Computed values

1. Co6NbTi (No. 225): vdW-DF2 bulk modulus B 192 GPa
2. InB2Al2P5 (No. 20): SevenNet-0 (machine-learned potential) (remark: without LO-TO splitting) maximum zone-center phonon frequency (no LO-TO splitting) 628 cm⁻¹
3. PbPtTi (No. 216): GGA-PBEsol calculated energy gap 0.76 eV
4. Al8P4As3Sb (No. 156): MACE-MPA-0 (machine-learned potential) (remark: without LO-TO splitting) maximum zone-center phonon frequency (no LO-TO splitting) 440 cm⁻¹
5. SnTe2 (P21/c): r2SCAN+D3(BJ) mean atomic volume 37.1 Å3/atom
6. InAu2Co2Sb (No. 187): r2SCAN meta-GGA net spin moment 0.29 μB/atom
7. PbUBa2O6 (No. 225): HSE06 hybrid DFT mean atomic volume 17.9 Å3/atom
8. PdTeO3 (P21/m), -1% biaxial strain in the (001) plane: r2SCAN+rVV10 maximum distance from Te to its first-shell neighbors 1.962 Å, lattice strain perpendicular to the (001) planes 0.823 %
9. Ge4Si5C3 (No. 156), +1.6% biaxial strain in the (0001) plane: MACE-MPA-0 (machine-learned potential) mean atomic volume 16.2 Å3/atom
10. ZrPt8 (No. 139): v2-sregTM electronic DOS in a window of about ±0.2 eV centered on the Fermi energy 0.921 states/eV per atom
11. Ti2MgCaO6 (No. 31): GGA-PBEsol (remark: doubtful) conduction-band effective mass 1.00 mₑ
12. MnNiCa3O6 (No. 167), -3.6% biaxial strain in the (11-20) plane, other dimensions held: r2SCAN meta-GGA (remark: not the ground state) net spin moment 0.45 μB/atom
13. Ag3V (No. 221): TM mean atomic volume 16.8 Å3/atom
14. GaZnAgS3 (No. 8), +1% biaxial strain in the (001) plane: PET-OMAD-S (machine-learned potential) ΔE vs. the undeformed cell 1.146 meV per atom, direction-averaged in-plane stress σip (positive for tension) 0.894 GPa
15. C8H7SbTe2 (No. 4): r2SCAN+D3(BJ) mean atomic volume 14.0 Å3/atom
16. Ni3PdPt2 (No. 10), on the lattice of Co2PdNi3: PBEsol+DMFT calculated energy gap 0.00 eV